DFT results

outward N diffusion at Al3Sc(111) (Al/Sc termination), 1.1 N atoms/nm², from the lowest-energy site at a depth of 2.15–4.3 Å to the lowest-energy site within 2.15 Å below the surface
functional: rev-vdW-DF2 + harmonic transition-state theory
remark: not checked against measurements
log10 of the rate coefficient in 1/s at 200 °C: 1.5
log10 of the rate coefficient in 1/s at 300 °C: 3.5
log10 of the rate coefficient in 1/s at 400 °C: 4.9

inward diffusion of F at the Si-terminated CoSi2(111) surface, the most weakly bound atom of an adsorbed layer of 4.0 F atoms/nm² (2 per cell), with the others left on the surface, from its most stable site on the surface to that up to 2.58 Å deep
functional: rev-vdW-DF2 + harmonic transition-state theory
remark: not checked against measurements; the thin clean slab is slightly more stable with its upper planes slid
log10 of the rate coefficient in 1/s at 200 °C: -33.4
log10 of the rate coefficient in 1/s at 300 °C: -25.4
log10 of the rate coefficient in 1/s at 400 °C: -19.8